Compound	Symmetry	Case	Functional	Cell volume per atom [Å3/atom]
tetragonal Ba2NbTaO6	P4/mmm	-	PBE	14.0
orthorhombic Ag3Cu3Sn2	Pmm2	ε_biax = +0.75% in the (001) plane	PBEsol	16.2
orthorhombic Na2CdFeF7	Imma	-	PBE+U	14.8
tetragonal Fe3Co3Ni4	P4mm	ε_[001] = -2%, uniaxial	MEAM (force field)	11.2